amorphous SiO$_{2}$ with 4.1×10¹⁴ OH/cm², reaction [C2H3O2]* + Hf(OtBu)4 → OtBu* + [C2H3O2]Hf(OtBu)3 (Hf(OtBu)4 = tetrakis(tert-butoxo)hafnium) at a full inhibitor layer of acetic acid (bound by AcOH + OH* → C2H3O2* + H2O; 3.4 per nm²), 1.45 nm² periodic slab, gas held at 10 Pa | transition-state theory on rev-vdW-DF2//r2SCAN+rVV10 (remark: not checked against measurements; an unconfirmed saddle; one patch of a glass that a learned potential made; the slab has a lower form; with estimated vibrations) | log10 of the site-normalized net reaction rate in s⁻¹ at 150 °C, with competing channels neglected -9.4 | log10 of the site-normalized net reaction rate in s⁻¹ at 250 °C, with competing channels neglected -8.8 | log10 of the site-normalized net reaction rate in s⁻¹ at 350 °C, with competing channels neglected -8.3